First-principles data

| Formula | System | Functional | Nearest surface Rh distance from adsorbate O [angstrom] | Longest O-C bond length in the adsorbate [angstrom] | Intra-adsorbate C–H bond length [angstrom] | Intra-adsorbate O–H bond length [angstrom] |
|---|---|---|---|---|---|---|
| HCOOH adsorbed on Rh(111) precovered with 6.0 CO per nm² | 1.01 nm² cell | rev-vdW-DF2 | 2.14 | 1.31 | 1.10 | 0.99 |